Computed values

Calculations on an In atom (bonded to 5 O; 3.92 Å from the defect) at interstitial H (charge -1; as a hydroxyl; nearest metals In at 2.5 Å, In at 2.5 Å, In at 2.8 Å, Zn at 2.8 Å and In at 3.0 Å) in melt-quenched amorphous InGaZnO4 (quench rate 270 K/ps) with r2SCAN meta-GGA (remark: such values missed their lab check, which had only other elements; a learned potential made the glass; metals trap two of the electrons, and in HSE06 such forms are almost never as stable as charge +1) yield a QCC C_Q for In-115 of 343 MHz and a quadrupole asymmetry parameter η of 0.47.